Simulation summary

ordered Hf0.5Zr0.5S3 (Pm), temperature: 300 by HSE06+D3 => highest principal lattice thermal conductivity at 300 K from the Peierls–Boltzmann equation with the HSE06 hybrid functional 23.63 W/m-K, average isotopically pure lattice thermal conductivity at 300 K (BTE, HSE06) 13.01 W/m-K, 4-phonon scattering normalised by total scattering for heat-transporting modes at 300 K (phonon Boltzmann equation, HSE06 hybrid DFT) 8.9 %, thermal-conductivity-weighted median phonon mean free path at 300 K from HSE06 BTE calculations 70.4 nm, phonon thermal conductivity along a at 300 K from the BTE with HSE06 force constants 12.63 W/m-K, HSE06-BTE κl ∥ b at 300 K 23.63 W/m-K
InCrTeO6 (P321) by r2SCAN => ρ_calc 6.33 g/cc, formation energy ΔEcp relative to the most competing phases 5 meV per atom, cohesive energy 4.53 eV/atom